a 6-atom Re cluster on Co(0001), lowest form found, unreacted with the surface / RPBE (remark: the same calculation in r2SCAN+rVV10 missed its lab check; a larger cell may hold a lower, longer shape) / energy per atom to break the cluster up completely into isolated adatoms on the surface: 1.61 eV / E_(N−1) + E_1 − E_N (adsorbed clusters and isolated adatom): 2.25 eV / excess energy per atom relative to the bulk metal: 1.60 eV / E_bind per atom, free-atom reference (positive = stable): 5.44 eV / splitting energy into 4-atom + 2-atom adsorbed clusters: 2.36 eV / splitting energy into 3-atom + 3-atom adsorbed clusters: 2.39 eV
Sb_3 supported on non-terminated Si(100) with a p(2×2) buckled-dimer structure, lowest-energy isomer identified, without surface reaction / rev-vdW-DF2 (remark: the same calculation in r2SCAN+rVV10 missed its lab check; the intact adatom is only metastable) / energy per atom to break the cluster up completely into isolated adatoms on the surface: 0.39 eV / E_(N−1) + E_1 − E_N (adsorbed clusters and isolated adatom): -0.36 eV
Fe_4 cluster on 1L-WS2, lowest-energy isomer identified, without surface reaction / rev-vdW-DF2 (remark: the same calculation in r2SCAN+rVV10 missed its lab check) / energy per atom to break the cluster up completely into isolated adatoms on the surface: 0.91 eV / excess energy per atom relative to the bulk metal: 2.17 eV / E_bind per atom, free-atom reference (positive = stable): 2.86 eV
3-atom manganese cluster on oxygen-covered Mo(110) (1/2 monolayer, three-fold hollows, 2×1), lowest-energy motif found, surface reactions not excluded / RPBE (remark: the same calculation in r2SCAN+rVV10 missed its lab check; it reacts with the surface, and a lower structure may well be missing) / energy per atom to break the cluster up completely into isolated adatoms on the surface: 0.76 eV / E_bind per atom, free-atom reference (positive = stable): 2.81 eV
cluster of 5 Fe atoms on a 1L h-BN sheet, lowest-energy isomer identified, without surface reaction / r2SCAN+rVV10 (remark: this method missed its lab check) / energy per atom to break the cluster up completely into isolated adatoms on the surface: 1.98 eV / E_(N−1) + E_1 − E_N (adsorbed clusters and isolated adatom): 3.02 eV / excess energy per atom relative to the bulk metal: 2.51 eV / E_bind per atom, free-atom reference (positive = stable): 2.37 eV / splitting energy into 3-atom + 2-atom adsorbed clusters: 4.23 eV
4-atom Au nanocluster on a single-layer 1T-SnS2 nanosheet, lowest-energy isomer identified, without surface reaction / HSE06+D3(BJ)//r2SCAN+rVV10 (remark: the same calculation in r2SCAN+rVV10 missed its lab check; rests on an intact structure that is metastable against reacting with the surface) / energy per atom to break the cluster up completely into isolated adatoms on the surface: 0.81 eV
Re_3 on clean distorted-cubic TaN(100), lowest-energy isomer identified, without surface reaction / PBEsol (remark: the same calculation in r2SCAN+rVV10 missed its lab check; rests on an intact structure that is metastable against reacting with the surface; a soft, vacancy-free slab, unlike the real crystal) / energy per atom to break the cluster up completely into isolated adatoms on the surface: 1.18 eV / E_(N−1) + E_1 − E_N (adsorbed clusters and isolated adatom): 1.91 eV / excess energy per atom relative to the bulk metal: 2.62 eV / E_bind per atom, free-atom reference (positive = stable): 6.17 eV
Ru_4 on hydroxylated m-HfO2(-111) (2.3 terminal and 2.3 bridging OH groups per nm²), lowest-energy isomer identified, without surface reaction / PBEsol (remark: the same calculation in r2SCAN+rVV10 missed its lab check; the intact adatom is only metastable; rests on an intact structure that is metastable against reacting with the surface) / energy per atom to break the cluster up completely into isolated adatoms on the surface: 1.47 eV / E_(N−1) + E_1 − E_N (adsorbed clusters and isolated adatom): 2.94 eV
a 6-atom Nb cluster on β-Si3N4(10-10) with 4.5 NH2 and 4.5 NH per nm², lowest form found, unreacted with the surface / PBEsol (remark: the same calculation in r2SCAN+rVV10 missed its lab check; rests on an intact structure that is metastable against reacting with the surface) / energy per atom to break the cluster up completely into isolated adatoms on the surface: 3.41 eV / excess energy per atom relative to the bulk metal: 2.41 eV / splitting energy into 4-atom + 2-atom adsorbed clusters: 5.21 eV / splitting energy into 3-atom + 3-atom adsorbed clusters: 4.59 eV
a 6-atom Zn cluster on bare tetragonal W2N(001), of the β-Mo2N type, lowest form found, unreacted with the surface / RPBE (remark: the same calculation in r2SCAN+rVV10 missed its lab check; the surface is metastable, as it has a lower form) / energy per atom to break the cluster up completely into isolated adatoms on the surface: 0.05 eV / E_(N−1) + E_1 − E_N (adsorbed clusters and isolated adatom): -0.12 eV / excess energy per atom relative to the bulk metal: -0.39 eV / E_bind per atom, free-atom reference (positive = stable): 1.13 eV / splitting energy into 4-atom + 2-atom adsorbed clusters: 0.60 eV / splitting energy into 3-atom + 3-atom adsorbed clusters: 0.59 eV
a 2-atom Ta cluster on monolayer MoTe2, lowest form found, unreacted with the surface / r2SCAN+rVV10 (remark: this method missed its lab check; rests on an intact structure that is metastable against reacting with the surface; the program warned about an electronic state) / energy per atom to break the cluster up completely into isolated adatoms on the surface: 1.09 eV / E_(N−1) + E_1 − E_N (adsorbed clusters and isolated adatom): 2.18 eV
Re6/Ti(0001), lowest-energy isomer identified, without surface reaction / PBEsol (remark: the same calculation in r2SCAN+rVV10 missed its lab check; includes a change of the slab's own moment; a larger cell may hold a lower, longer shape; the program warned about an electronic state; the slab's magnetism may be an artefact) / energy per atom to break the cluster up completely into isolated adatoms on the surface: 0.43 eV / E_(N−1) + E_1 − E_N (adsorbed clusters and isolated adatom): 0.62 eV
Sb_3 on TiN(111):O, with O in all sites of the next N layer, lowest-energy isomer identified, without surface reaction / PBEsol (remark: the same calculation in r2SCAN+rVV10 missed its lab check; an idealized termination) / energy per atom to break the cluster up completely into isolated adatoms on the surface: 1.45 eV / E_(N−1) + E_1 − E_N (adsorbed clusters and isolated adatom): 2.47 eV / E_bind per atom, free-atom reference (positive = stable): 2.48 eV
Pt_4/ZnO(10-10) (wurtzite, bare surface), lowest-energy isomer identified, without surface reaction / HSE06+D3(BJ)//r2SCAN+rVV10 (remark: the same calculation in r2SCAN+rVV10 missed its lab check; the intact adatom is only metastable; rests on an intact structure that is metastable against reacting with the surface) / energy per atom to break the cluster up completely into isolated adatoms on the surface: 1.11 eV
Nb4 cluster adsorbed on clean GaAs(110), lowest-energy isomer identified, without surface reaction / rev-vdW-DF2 (remark: the same calculation in r2SCAN+rVV10 missed its lab check; a much lower form counts as reacted only by a slightly stretched bond; a larger cell may hold a lower, longer shape; rests on an intact structure that is metastable against reacting with the surface; a cluster reacted with the surface in this method; the flat form isn't level) / energy per atom to break the cluster up completely into isolated adatoms on the surface: 0.87 eV / excess energy per atom relative to the bulk metal: 1.53 eV / splitting energy into 2-atom + 2-atom adsorbed clusters: 1.35 eV
Re3 cluster adsorbed on clean MgO(100), lowest-energy isomer identified, without surface reaction / r2SCAN+rVV10 (remark: this method missed its lab check) / energy per atom to break the cluster up completely into isolated adatoms on the surface: 2.29 eV / E_(N−1) + E_1 − E_N (adsorbed clusters and isolated adatom): 3.51 eV / excess energy per atom relative to the bulk metal: 4.52 eV / E_bind per atom, free-atom reference (positive = stable): 3.44 eV
a 2-atom Al cluster on W(110), with half a layer of O in threefold hollows (2×1), lowest form found, including any reaction with the surface / PBEsol (remark: the same calculation in r2SCAN+rVV10 missed its lab check; it reacts with the surface, and a lower structure may well be missing) / energy per atom to break the cluster up completely into isolated adatoms on the surface: 0.54 eV / excess energy per atom relative to the bulk metal: -0.13 eV / E_bind per atom, free-atom reference (positive = stable): 3.94 eV
Pt_3 cluster on 1L-MoSe2, lowest-energy isomer identified, without surface reaction / r2SCAN+rVV10 (remark: this method missed its lab check) / energy per atom to break the cluster up completely into isolated adatoms on the surface: 0.56 eV / E_(N−1) + E_1 − E_N (adsorbed clusters and isolated adatom): 1.45 eV / excess energy per atom relative to the bulk metal: 2.58 eV / E_bind per atom, free-atom reference (positive = stable): 3.53 eV
a 3-atom Fe cluster on bare rutile TiO2(110), lowest form found, unreacted with the surface / rev-vdW-DF2 (remark: the same calculation in r2SCAN+rVV10 missed its lab check; depends on the slab's thickness) / energy per atom to break the cluster up completely into isolated adatoms on the surface: 0.33 eV / E_(N−1) + E_1 − E_N (adsorbed clusters and isolated adatom): 0.83 eV / excess energy per atom relative to the bulk metal: 1.82 eV / E_bind per atom, free-atom reference (positive = stable): 3.22 eV
a 4-atom Zn cluster on monolayer 1T-HfS2, lowest form found, unreacted with the surface / HSE06+D3(BJ)//r2SCAN+rVV10 (remark: the same calculation in r2SCAN+rVV10 missed its lab check; the program warned about an electronic state) / energy per atom to break the cluster up completely into isolated adatoms on the surface: 0.32 eV / E_bind per atom, free-atom reference (positive = stable): 0.69 eV / splitting energy into 2-atom + 2-atom adsorbed clusters: 1.44 eV
Ta4 cluster adsorbed on clean ZrN(100), lowest-energy isomer identified, without surface reaction / RPBE (remark: the same calculation in r2SCAN+rVV10 missed its lab check) / energy per atom to break the cluster up completely into isolated adatoms on the surface: 1.75 eV / E_(N−1) + E_1 − E_N (adsorbed clusters and isolated adatom): 3.30 eV / excess energy per atom relative to the bulk metal: 1.75 eV / E_bind per atom, free-atom reference (positive = stable): 5.73 eV / splitting energy into 2-atom + 2-atom adsorbed clusters: 2.68 eV
a 4-atom Mo cluster on bare monoclinic ZrO2(-111), lowest form found, unreacted with the surface / HSE06+D3(BJ)//r2SCAN+rVV10 (remark: the same calculation in r2SCAN+rVV10 missed its lab check; rests on an intact structure that is metastable against reacting with the surface; the program warned about an electronic state) / energy per atom to break the cluster up completely into isolated adatoms on the surface: 2.06 eV
2-atom Rh cluster on the clean Si0.5Ge0.5(100) surface with a p(2x2) buckled-dimer reconstruction, lowest-energy motif found, surface reactions not excluded / rev-vdW-DF2 (remark: the same calculation in r2SCAN+rVV10 missed its lab check; an atom lies within the surface; the lowest form lies wholly beneath the top layer; it reacts with the surface, and a lower structure may well be missing) / energy per atom to break the cluster up completely into isolated adatoms on the surface: 0.45 eV / excess energy per atom relative to the bulk metal: 0.11 eV
Ti_3/C54-TiSi2(001) (bare), lowest-energy motif found, surface reactions not excluded / PBEsol (remark: the same calculation in r2SCAN+rVV10 missed its lab check; may include a change of the surface itself; it reacts with the surface, and a lower structure may well be missing; the thin slab distorts; the surface is metastable, as it has a lower form) / energy per atom to break the cluster up completely into isolated adatoms on the surface: -1.58 eV / excess energy per atom relative to the bulk metal: 0.01 eV / E_bind per atom, free-atom reference (positive = stable): 5.81 eV